With r2SCAN, we obtain for Nd2VO4(PO4) (Pc) (remark: 4f levels left out) a calculated band gap of 3.77 eV. With PBEsol, we obtain for S-phase MgCuAl$_{2}$ an electrical resistivity anisotropy ratio (max/min) of 1.71, a ρ$_{ph}$(300 K) along the most conductive axis of 4.81 μΩ-cm, a square-wire resistivity ρ (w = 8 nm, T = 300 K) of 14.6 μΩ-cm, an electron mean free time in the Drude model at 300 K of 20.0 fs, a Drude plasma frequency ω$_{p}$ from PBEsol of 6.50 eV and an electron-phonon resistivity at 77 K in the Ziman approximation of 0.61 μΩ-cm.